Simulation summary

With binary-encounter-Bethe (BEB) theory on Hartree-Fock orbitals with an ωB97M-V threshold, we obtain for gaseous H2SO4 (name: sulfuric acid) (remark: not checked against measurements) a total ionisation cross section σ_ion for 200 eV electrons of 6.93 Å², a total ionisation cross section σ_ion for 500 eV electrons of 4.43 Å² and a total ionisation cross section σ_ion for 1000 eV electrons of 2.78 Å².
With binary-encounter-Bethe (BEB) theory on Hartree-Fock orbitals with an ωB97M-V threshold, we obtain for gaseous SeF4 (name: selenium tetrafluoride) (remark: not checked against measurements) a total ionisation cross section σ_ion for 200 eV electrons of 6.05 Å², a total ionisation cross section σ_ion for 500 eV electrons of 4.05 Å² and a total ionisation cross section σ_ion for 1000 eV electrons of 2.59 Å².